Simulation summary

| compound | symmetry | functional | calculated direct band gap [eV] |
|---|---|---|---|
| Cu₃Zn₂O₅ | P4₂/mmc | r²SCAN | 1.03 |